| compound | system | theory | remark | polar metal displacement u_armchair at s = 0.27 Å [angstrom] | polar metal displacement u_armchair at s = 0.55 Å [angstrom] | polar metal displacement u_armchair at s = 0.86 Å [angstrom] | polar metal displacement u_armchair at s = 1.07 Å [angstrom] | polar metal displacement u_armchair at s = 1.28 Å [angstrom] | polar metal displacement u_armchair at s = 1.62 Å [angstrom] |
|---|---|---|---|---|---|---|---|---|---|
| SnS-structured monolayer SnSiSSe with Si and Se uppermost and Sn and S lowermost | uniform P reversal with clamped lattice, s the all-atom path length | r²SCAN+rVV10 | not checked against measurements | 0.48 | 0.29 | 0.10 | 0.04 | 0.02 | -0.19 |